{"compound": "Pb₃SnS₄", "space_group": "P4/mmm", "method": "rSCAN", "enthalpy of formation [eV per atom]": -0.6}
{"compound": "AgSb2", "space_group": "P-3m1", "method": "PBEsol", "product of resistivity and electron mean free path along the c direction [10⁻¹⁶ Ω m²]": 11.35}
{"compound": "SnAs₂Se₂Te₂", "space_group": "R3m", "method": "LDA", "remark": "doubtful: it includes the strain energy of another functional's geometry", "enthalpy of formation [eV per atom]": -0.1}
{"compound": "Mg₂ZnSi", "space_group": "Amm2", "method": "PET-OMat-S (machine-learned potential)", "G_VRH [GPa]": 29.52, "aggregate Young's modulus Y (VRH) [GPa]": 75.39, "Hill-averaged Poisson ratio": 0.277, "vL (polycrystal) [km/s]": 5.569, "S-wave velocity of the polycrystalline material [km/s]": 3.092, "Debye temperature (elastic) [K]": 383.6}
{"compound": "Zr₄AuGa", "space_group": "I422", "method": "PBEsol", "N(E) within ~0.4 eV of EF [states/eV per atom]": 1.137, "largest normal-mode wavenumber at the simulation cell's Brillouin-zone center [1/cm]": 239.2}
{"compound": "ordered In₀.₃₇₅Ga₀.₆₂₅P₀.₂₅As₀.₇₅", "space_group": "R3m", "system": "+1.6% (0001) biaxial strain, out-of-plane dimension fixed", "method": "MACE-MPA-0+D3(BJ) (machine-learned potential)", "strain energy [meV atom⁻¹]": 5.769, "half-trace of the in-plane stress tensor (compression negative) [GPa]": 2.277}
{"compound": "Ag2ZnPbS2Te2", "space_group": "Fmm2", "method": "r2SCAN", "remark": "without LO-TO splitting", "highest optical phonon frequency at Γ [1/cm]": 339}
{"compound": "α-V2O5", "space_group": "Pmmn", "experiment": "a = 11.51, c = 4.37 Å (single crystal, on the paper's own axes), density 3.36 g/cm³ (shcherbinaite, synthetic)", "method": "rVV10", "lattice parameter along the a axis [Å]": 3.564, "unit cell dimension b [Å]": 11.74, "calculated density [g/cm^3]": 3.344, "average nearest-neighbour interatomic distance [Å]": 1.708}
{"compound": "GaBP₂", "space_group": "P4̄m2", "system": "uniaxial [100] strain of -1.6%", "method": "evGW@r2SCAN", "calculated smallest direct gap [eV]": 1.569}
{"compound": "Mn₂Fe₃", "space_group": "Fmmm", "method": "PBEsol", "lowest zone-centre optic mode frequency (negative when imaginary) [1/cm]": -121.7}
{"compound": "CaMgSeS", "space_group": "Amm2", "system": "-1.2% uniaxial strain along [010]", "method": "PBEsol", "lowest zone-centre optic mode frequency (negative when imaginary) [1/cm]": -86.38}
{"compound": "Sc₃Pd₂Al₃Si", "space_group": "P6̄2m", "method": "r2SCAN", "enthalpy of formation [eV per atom]": -0.8}
{"compound": "Ca₃Hf₂ZrSb₆", "space_group": "Cm", "method": "SG4", "N(E) within ~0.4 eV of EF [states/eV per atom]": 0.335, "ΔE_mix vs. R3m CaZrSb₂ and R3m CaHfSb₂ [meV atom⁻¹]": 0.053}
{"compound": "Mo₂N", "space_group": "P6₃/mmc", "experiment": "Mo2N (phase not stated): formation enthalpy -19.5 kcal/mol (298.15 K, combustion calorimetry)", "method": "PBEsol", "enthalpy of formation [eV per atom]": -0.4}
{"compound": "ordered LaAs₀.₅Sb₀.₅", "space_group": "R3̄m", "method": "MS2", "calculated band gap [eV]": 0.0}
{"compound": "ordered Cd₀.₂₅Zn₀.₇₅S₀.₇₅Te₀.₂₅", "space_group": "Cm", "system": "+3% uniaxial deformation along [100], cell otherwise fixed", "method": "HSE06", "remark": "without LO-TO splitting", "highest optical phonon frequency at Γ [1/cm]": 287}
{"compound": "Pb₄HgS₃Se₂", "space_group": "I4mm", "method": "PBEsol", "N(E) within ~0.2 eV of EF [states/eV per atom]": 0.096}
{"compound": "Ta₂Ru₂CN", "space_group": "Pm", "method": "vdW-DF-cx", "remark": "doubtful: it includes the strain energy of another functional's geometry", "enthalpy of formation [eV per atom]": -0.3}
{"compound": "InAl3P4", "space_group": "R3m", "method": "DD-r2SCANH", "calculated smallest direct gap [eV]": 3.164}
{"compound": "VCu₃", "space_group": "Fm3̄m", "method": "optPBE-vdW", "lowest zone-centre optic mode frequency (negative when imaginary) [1/cm]": 171.0}
{"compound": "Zr2CoAs4", "space_group": "P-4m2", "method": "PET-OMat-S (machine-learned potential)", "G_VRH [GPa]": 42.01, "aggregate Young's modulus Y (VRH) [GPa]": 112.2, "elastic stiffness c11 [GPa]": 151.3, "elastic stiffness c12 [GPa]": 105.3, "elastic stiffness c13 [GPa]": 89.44, "elastic stiffness c33 [GPa]": 154.6}
{"compound": "NaLi2LaP2", "space_group": "P-3m1", "method": "PET-OMat-S+D3(BJ) (machine-learned potential)", "remark": "without LO-TO splitting", "highest optical phonon frequency at Γ [1/cm]": 414}
{"compound": "ordered Hg₀.₂₅Mg₀.₇₅Te", "space_group": "P4̄3m", "method": "PBEsol", "remark": "doubtful", "static dielectric constant κ": 11}
{"compound": "Nb₅MoSn₂", "space_group": "P4̄m2", "method": "PET-OMAD-S (machine-learned potential)", "cell volume per atom [Å^3/atom]": 18}